DFT results

RhTeS [P21/c]; r2SCAN; computed Eg (with SOC) 0.00 eV
C₆H₁₄Cl₄N₂Pd [#2]; r²SCAN+rVV10; VB1–VB2 splitting 0.08 eV